{"compound": "Rh", "space_group": "Fm-3m", "system": "randomly placed Ge atoms on Rh sites, 5.8 per 100 lattice sites, atoms at rest, averaged over directions", "method": "LDA + Kubo-Greenwood on PBEsol geometries", "residual resistivity ρ0 [μΩ-cm]": 21.1, "residual resistivity per unit defect concentration [μΩ cm per % of sites]": 3.7}